According to r2SCAN, Mg₃Sc₂La (space group P4/mmm) has a resistivity times mean free path along worst axis of 36.8 ×10⁻¹⁶ Ω m².
At the r2SCAN shifted to the HSE06 gap level, TcSrTeO₆ (space group P312) shows an onset of direct absorption at 1 per μm of 3.10 eV, a theoretical onset above band gap of 0.15 eV, an onset of direct absorption at 10 per μm of 3.65 eV, a direct absorption at 589 nm of 0.00 per μm and an efficiency of an ideal solar cell 0.5 μm thick by direct absorption of 3.1 %.
According to r2SCAN+rVV10, ReHgO₄Cl (space group C2/m) has a distance to the next valence band of 0.11 eV.
At the r2SCAN shifted to the HSE06 gap level, Ca₆N₃HBr₂ (space group P3̄m1) shows a refractive index at 589 nm (across c) of 2.20 and a refractive index at 589 nm (along c) of 2.26.
At the r2SCAN level, CaPbLa2O6 (space group R3) shows a field gradient Vzz (Ca) of 1.64 ×10²¹ V/m², a field gradient's asymmetry (Ca) of 0.00, a quadrupole coupling size (Ca) of 1.62 MHz, a highest NQR line (Ca) of 0.346 MHz, a field gradient Vzz (Pb) of 3.71 ×10²¹ V/m² and a field gradient's asymmetry (Pb) of 0.00.
At the r2SCAN level, Al₂Co₂La₅ (space group Pbam) shows a quadrupole coupling size (Al) of 5.08 MHz and a highest NQR line (Al) of 1.35 MHz.
At the r2SCAN level, CrBa₃N₄ (space group Pnma) shows an electron mass (along a) of 1.2 m_e, an electron mass (along b) of 1.8 m_e and an electron mass (along c) of 2.0 m_e.
At the r2SCAN level, Pt₂MgSc₃ (space group P4/mmm) shows an electrons per atom (filled shells, Sc 3d) of 1.9, a band centre from the Fermi level (filled shells, Sc 3d) of -2.34 eV, an electrons per atom (filled shells, Pt 5d) of 9.0 and a band centre from the Fermi level (filled shells, Pt 5d) of -3.85 eV.
According to r2SCAN, InIrHf₂ (space group P4/mmm) has a formation energy of -0.6 eV per atom.
According to HSE06, AgTeBr (space group P21/m) has a theoretical least direct gap of 0.98 eV, a theoretical band gap with spin-orbit coupling of 0.64 eV and a theoretical least direct gap with spin-orbit coupling of 0.84 eV.
According to r2SCAN+rVV10, Sn₂Ba₃O₇ (space group Cmmm) has a theoretical least direct gap slope with log volume of -3.65 eV and a hydrostatic bulk modulus of 69.7 GPa.
According to r2SCAN, YIrIn (space group P-62m) has a plasma frequency of 3.21 eV, a rms Fermi velocity of 3.82 ×10⁵ m/s, a resistivity times mean free path of 19.7 ×10⁻¹⁶ Ω m², a lowest plasma frequency of 2.60 eV, a highest plasma frequency of 4.16 eV and a resistivity times mean free path along best axis of 11.6 ×10⁻¹⁶ Ω m².